{"formula": "monoclinic Al2CFe2La2", "sg": "C2/m, No. 12", "case": "(010) surface, 8.4 Å thick layer", "xc": "HSE06 hybrid DFT", "theoretical bandgap [eV]": 0.0}
{"formula": "tetragonal Cu8Ge", "sg": "I4/mmm, No. 139", "case": "(100) surface, 3.8 Å thick layer", "xc": "r2SCAN meta-GGA", "theoretical bandgap [eV]": 0.0}
{"formula": "cubic PtS2", "sg": "Fd-3m, No. 227", "case": "(001) surface, 7.5 Å thick layer", "experimental value": "bulk PtS2 (P-3m1): band gap 0.95 eV", "xc": "HSE06 hybrid DFT", "theoretical bandgap [eV]": 0.6}
{"formula": "orthorhombic CuO2Rb", "sg": "Cmcm, No. 63", "case": "(100) surface, 12.1 Å thick layer", "xc": "HISS", "theoretical bandgap [eV]": 3.2}
{"formula": "orthorhombic AlAsGaSb", "sg": "Pmm2, No. 25", "xc": "DFT-LDA", "theoretical bandgap [eV]": 0.3}
{"formula": "ScZrRuFe", "sg": "F-43m", "xc": "PBEsol+DMFT", "theoretical bandgap [eV]": 0.0}
{"formula": "tetragonal NbPd2", "sg": "I4/mmm, No. 139", "xc": "LDA (VWN)", "theoretical bandgap [eV]": 0.0}
{"formula": "monoclinic Al2NP", "sg": "Cm, No. 8", "case": "(010) surface, 15.6 Å thick layer", "xc": "HSE06@PBE", "theoretical bandgap [eV]": 3.2}
{"formula": "tetragonal MgRh2Ta", "sg": "P4/mmm, No. 123", "case": "(110) surface, 6.4 Å thick layer", "xc": "HSEsol+SOC", "theoretical bandgap [eV]": 0.0}
{"formula": "orthorhombic Ac2CsF7", "sg": "Cmmm, No. 65", "case": "(100) surface, 3.9 Å thick layer", "xc": "HISS+SOC", "theoretical bandgap [eV]": 7.5}
{"formula": "trigonal Co2Si3", "sg": "P-3m1, No. 164", "case": "(0001) surface, 9.3 Å thick layer", "xc": "DFT-LDA", "theoretical bandgap [eV]": 0.0}
{"formula": "monoclinic HfMo4O16Zr", "sg": "C2/m, No. 12", "xc": "optB88-vdW", "theoretical bandgap [eV]": 2.9}
{"formula": "Hf3In4", "sg": "P4/mbm", "xc": "HSE06 hybrid DFT", "theoretical bandgap [eV]": 0.0}
{"formula": "CaPbO3", "sg": "Pnma", "xc": "MS-B86bl", "theoretical bandgap [eV]": 1.0}
{"formula": "Zn4Se2STe", "sg": "I-42m", "xc": "DFT (PBEsol)", "theoretical bandgap [eV]": 1.3}
{"formula": "monoclinic Al3ScSe4Te2", "sg": "C2, No. 5", "xc": "GW (G0W0@r2SCAN)", "theoretical bandgap [eV]": 1.3}
{"formula": "rhombohedral Ag2GaInY4", "sg": "R-3m, No. 166", "case": "(11-20) surface, 5.1 Å thick layer", "xc": "HSE06 hybrid DFT", "theoretical bandgap [eV]": 0.0}
{"formula": "tetragonal CuHf4P", "sg": "P4/mcc, No. 124", "case": "(101) surface, 8.1 Å thick layer", "xc": "HSE06 hybrid DFT", "theoretical bandgap [eV]": 0.0}
{"formula": "W5Mo4", "sg": "C2/m", "case": "(100) surface, 18.9 Å film", "xc": "HISS", "theoretical bandgap [eV]": 0.0}
{"formula": "tetragonal Ca4Ga2In2N3P", "sg": "I4mm, No. 107", "xc": "HSE06 hybrid DFT", "theoretical bandgap [eV]": 0.0}
{"formula": "monoclinic AsPRh", "sg": "P21/c, No. 14", "xc": "HSE06 hybrid DFT", "theoretical bandgap [eV]": 0.9}
{"formula": "monoclinic PtTe5", "sg": "P2/m, No. 10", "xc": "N12", "theoretical bandgap [eV]": 0.0}
{"formula": "orthorhombic Ag2AsS4Tl", "sg": "I222, No. 23", "case": "(010) surface, 6.8 Å thick layer", "xc": "HSE06 hybrid DFT", "theoretical bandgap [eV]": 2.6}
{"formula": "monoclinic Al2AsIn3P4", "sg": "C2, No. 5", "case": "(100) surface, 4.5 Å thick layer", "xc": "mTASK", "theoretical bandgap [eV]": 1.7}
{"formula": "hexagonal BaSi2", "sg": "P6/mmm, No. 191", "case": "(10-11) surface, 17.3 Å thick layer", "experimental value": "bulk BaSi2 (orthorhombic): band gap 1.3 eV (polycrystal, resistivity vs temperature)", "xc": "DFT-LDA", "theoretical bandgap [eV]": 0.0}
{"formula": "orthorhombic CuLuSe3Sr", "sg": "Cmcm, No. 63", "xc": "WC", "theoretical bandgap [eV]": 1.1}
{"formula": "NiBi2O6", "sg": "P42/mnm", "case": "(001) surface, 9.8 Å film", "xc": "DFT (PBEsol)", "theoretical bandgap [eV]": 0.0}
{"formula": "rhombohedral AgCu", "sg": "R-3m, No. 166", "case": "(11-20) surface, 8.3 Å thick layer", "xc": "rMS-RPBEl", "theoretical bandgap [eV]": 0.0}
{"formula": "HfSi2", "sg": "P6222", "case": "(11-20) surface, 10.6 Å film", "experimental value": "bulk HfSi2 (Cmcm): band gap 0 eV (metallic, no gap)", "xc": "MS-B86bl", "theoretical bandgap [eV]": 0.0}
{"formula": "In4NP3", "sg": "P3m1", "xc": "HSE06 hybrid DFT", "theoretical bandgap [eV]": 0.0}
{"formula": "hexagonal AlCu3La2", "sg": "P63/mmc, No. 194", "case": "(10-10) surface, 9.6 Å thick layer", "xc": "r2SCAN+SOC", "theoretical bandgap [eV]": 0.0}
{"formula": "orthorhombic CsRbSbTl", "sg": "Imm2, No. 44", "case": "(100) surface, 9.2 Å thick layer", "xc": "HSE06 hybrid DFT", "theoretical bandgap [eV]": 0.8}